Formula, System, Theory, Result
"HBr on O-precovered Mo(110) (half monolayer, threefold hollows, 2×1 periodicity)", "coverage 0.89 per nm², reacted: split into Br (on Mo) and H (on Mo), 1 Br-H bond opened", r2SCAN+rVV10, shortest bond from adsorbate Br to surface Mo 2.64 Å; shortest bond from adsorbate H to surface Mo 1.85 Å
SiBr₃Cl/Mo₃Si(110) (Si-terminated), -, rev-vdW-DF2, shortest Br–Mo bond length between adsorbate and surface 2.92 Å; intra-adsorbate Cl–Si bond length 2.04 Å; max. Si-Br bond length (adsorbate) 2.26 Å